Calculated properties

## β-ZrF4(-111), reaction Zr* + F* + Hhfac(g) → Zr(hfac)* + HF(g) at a top Zr atom (originally bonded to 6 F), 1.80 nm² cell
ωB97M-V//r2SCAN+rVV10 results
remark: not checked against measurements
energy of reaction for ligand uptake: -0.18 eV

## F-covered bixbyite In₂O₃(111) with 3.4 F atoms per nm², reaction InBr* + F* + HBr(g) → InBr2* + HF(g) at a top In atom (originally bonded to 3 O and 3 F), 1.78 nm² cell
RPBE//r2SCAN+rVV10 results
remark: not checked against measurements; a state may be metastable
energy of reaction for ligand uptake: -0.19 eV

## pristine wurtzite ZnO(101̄0), reaction Zn(OiPr)* + iPrOH(g) → Zn(OiPr)2* + H* (on O) at a top Zn atom (originally bonded to 3 O), 1.34 nm² cell
r2SCAN+rVV10 results
remark: not checked against measurements
energy of reaction for ligand uptake: -1.69 eV

## HfF₄(100) slab with one more HfF₄ unit, reaction Hf* + F* + H2(g) → HfH* + HF(g) at the added Hf atom (originally bonded to 6 F), 1.52 nm² cell
r2SCAN+rVV10 results
remark: not checked against measurements
energy of reaction for ligand uptake: 2.01 eV

## F-terminated α-Al₂O₃(0001) (15.3 F/nm²), reaction Al(CH3)* + F* + Al(CH3)3(g) → Al(CH3)2* + AlF(CH3)2(g) at a top Al atom (originally bonded to 3 O and 3 F), 1.37 nm² cell
ωB97M-V//r2SCAN+rVV10 results
remark: not checked against measurements
energy of reaction for ligand uptake: 1.06 eV

## bare rutile TiO2(110), reaction Ti(HCOO)3* + HCOOH(g) → Ti(HCOO)4* + H* (on O) at a top Ti atom (originally bonded to 5 O), 1.15 nm² cell
rev-vdW-DF2//r2SCAN+rVV10 results
remark: not checked against measurements; a state may be metastable; sensitive to the slab's thickness
energy of reaction for ligand uptake: -0.74 eV

## amorphous AlOF (a-AlOF), reaction AlCl* + F* + SiCl4(g) → AlCl2* + SiFCl3(g) at a top Al atom (originally bonded to 4 F and 2 O), in a rebuilt form of the surface, 1.39 nm² cell
HSE06-D3(BJ)//r2SCAN+rVV10 results
remark: not checked against measurements; a state may be metastable; one site of one small amorphous model
energy of reaction for ligand uptake: -0.15 eV

## (112̄0) surface of α-AlF₃, reaction Al* + F* + Hhfac(g) → Al(hfac)* + HF(g) at a top Al atom (originally bonded to 5 F), 1.39 nm² cell
RPBE//r2SCAN+rVV10 results
remark: not checked against measurements
energy of reaction for ligand uptake: -0.04 eV